KInH (R-3m, #166), substitutional Sr on the K site (Sr<sub>K</sub>), 1 in 8 by DFT-LDA (remark: doubtful: it includes the strain energy of another functional's geometry) => substitution energy E<sub>sub</sub> -0.06 eV